| compound | symmetry | system | theory | ΔQ (0/-1) [amu^½ Å] | maximum ionic displacement between the 0 and -1 charge states [Å] |
|---|---|---|---|---|---|
| monoclinic hafnia | P21/c | lanthanum on the hafnium site (LaHf), net spin 1 μB at charge 0 and 0 μB at charge -1 | HSE | 3.59 | 0.24 |